First-principles data

| compound | system | functional | intrinsic atomic orbital (IAO) charge of the Ti atom [e] | mean IAO ligand charge ⟨q(F)⟩ [e] | sum of IAO atomic charges over the OH ligand [e] | IAO-derived charge of the aquo ligand [e] | highest IAO charge on any H atom [e] | spin population at the Ti center |
|---|---|---|---|---|---|---|---|---|
| [TiF<sub>4</sub>(OH)(H<sub>2</sub>O)]2− in water | octahedral, spin multiplicity 2 | ωB97M-V/SMD//B3LYP-D4 with no outer waters | 1.40 | -0.71 | -0.64 | 0.09 | 0.421 | 0.95 |